GeH3Cl (chlorogermane) [Cmc2_1] was studied in r²SCAN+D4, where its net magnetization equals 0.00 Bohr magnetons per atom. Within r²SCAN+rVV10, anorpiment (As2S3) [P-1] is found to have a net magnetization of 0.00 Bohr magnetons per atom. Within r2SCAN, Mg2RuGe [F-43m] is found to have a net magnetization of 0.00 Bohr magnetons per atom. KNaLi2(CO3)2 [P-3] was studied in r²SCAN+rVV10, where its net magnetization equals 0.00 Bohr magnetons per atom. Within PBE, Nb2BC [Cmcm] is found to have a net magnetization of 0.00 Bohr magnetons per atom. Within r2SCAN, Au3Zn [I4/mmm] is found to have a net magnetization of 0.00 Bohr magnetons per atom. Cs2ZrSeCl4 [P4/mmm] was studied in r2SCAN, where its net magnetization equals 0.00 Bohr magnetons per atom. Within r2SCAN, Sc2WO6 [P321] is found to have a net magnetization of 0.00 Bohr magnetons per atom.